{"compound": "H on O's site in a stack of amorphous ZrO2 between TiN(001) electrodes with 5.2 more O per nm²", "system": "1.9 Å from the electrode's outer plane at interface 1, at a site bonded to 1 Ti + 2 Zr, 8.6×10¹³ per cm²", "method": "HSE06", "remark": "one site in one model", "defect-to-electrode electron transfer (Bader charge analysis)": 0.40, "Bader effective charge of the H atom (negative = electrons gained) [e]": -0.62}
{"compound": "interstitial N in a stack of amorphous Al2O3 between Mo(110) electrodes with 6.2 more O per nm²", "system": "6.8 Å from the electrode's outer plane at interface 1, in the amorphous Al2O3, 8.9×10¹³ per cm²", "method": "LAK", "remark": "one site in one model; another charge is nearly as low; a level is partly filled, so the charge isn't a whole one", "defect-to-electrode electron transfer (Bader charge analysis)": -1.25, "Bader effective charge of the N atom (negative = electrons gained) [e]": -2.27}